First-principles data

SnRh<sub>9</sub>Ti<sub>2</sub> (#123) by DFT-r2SCAN → wavelength of the reflectance dip 580 nm, dip reflectivity R<sub>dip</sub> 64 %
Ru<sub>4</sub>Mg<sub>4</sub>Y<sub>5</sub> (#87) by DFT-r2SCAN → wavelength of the reflectance dip 550 nm, dip reflectivity R<sub>dip</sub> 57 %
MgYCa<sub>2</sub>S<sub>4</sub> (#10) by DFT-r2SCAN → wavelength of the reflectance dip 620 nm, dip reflectivity R<sub>dip</sub> 4 %
ZnTiSc<sub>2</sub> (#123) by DFT-r2SCAN → wavelength of the reflectance dip 410 nm, dip reflectivity R<sub>dip</sub> 42 %